Simulation summary

## BaLuCuSe3 (Cmcm, No. 63)
GGA-PBE results
formation energy from the elements: -1.6 eV per atom

## orthorhombic NiGe (Pnma)
GGA-PBEsol results
constant-volume pressure rise per kelvin at 300 K from DFT-PBEsol: 5.31 MPa/K

## Cs2TlAgBr6 (Fm-3m, No. 225)
optB86b-vdW results
density: 5.13 g/cc
energy above the lowest-energy combination of other phases: -1 meV per atom
D(EF): 0.23 per eV per atom

## KLi6I7 (Cmc2_1, No. 36)
r²SCAN results
optical dielectric constant: 2.94

## LiCaAuSn (F-43m, No. 216)
PBEsol, harmonic results
PBEsol frequency of the lowest zone-center optical mode (imaginary given as negative): 97 cm⁻¹
highest Γ-point phonon frequency without LO-TO splitting (PBEsol): 292 cm⁻¹
PBEsol-calculated frequency of the lowest-lying cell-doubling phonon (negative for an unstable mode): 33 cm⁻¹
GGA-PBEsol frequency of the leading phonon instability (negative, 0 if absent): 0 cm⁻¹
highest phonon frequency calculated with PBEsol: 317 cm⁻¹
average phonon wavenumber in GGA-PBEsol: 157 cm⁻¹

## Rh2FeGa (Fm-3m, No. 225)
GGA-PBE results
largest atom-resolved magnetic moment: 3.20 μ_B
μ_0M_s: 0.90 T
magnitude of the spin polarization at the Fermi level: 86 %
min(E_non-FM) − EFM: 19 meV per magnetic atom

## Zn2Pt3O8 (P4_332, No. 212)
r²SCAN results
net spin moment: 0.0 μB/atom

## Be(N3)Cl (P2/c, No. 13)
r2SCAN+rVV10 results
min. optical phonon freq.: 53 cm⁻¹
highest zone-centre vibrational frequency including the LO shift: 2447 cm⁻¹
combined spectral width of the hyperbolic regions: 422 cm⁻¹
lowest polar phonon frequency: 228 cm⁻¹

## SrPt2Sb2 (P4/nmm, No. 129)
r²SCAN results
V/N: 23 Å^3/atom

## NaBaGe2 (Pnma, No. 62)
r2SCAN+rVV10 results
density: 4.56 g/cc
energy above the lowest-energy combination of other phases: 10 meV per atom
crystal binding energy relative to isolated atoms: 3.40 eV per atom
D(EF): 0.55 per eV per atom

## LaBiOSe2 (P4/nmm, No. 129)
rev-vdW-DF2 results
formation energy from the elements: -1.8 eV per atom

## LuYCu2S4 (P3m1)
r²SCAN results
remark: without LO-TO splitting
top zone-centre optical mode: 363 cm⁻¹

## CuNb3O8 (P2_1/c, No. 14)
HSE results
calculated energy gap: 1.8 eV
observed: band gap 1.3 eV (300 K)

## AgMgAlO3 (R3m, No. 160)
r²SCAN results
V/N: 11 Å^3/atom

## Na3Hg (Fm-3m, No. 225)
r²SCAN results
net spin moment: 0.0 μB/atom

## LiMgVO4 (Cmcm, No. 63)
r²SCAN results
remark: without LO-TO splitting
top zone-centre optical mode: 885 cm⁻¹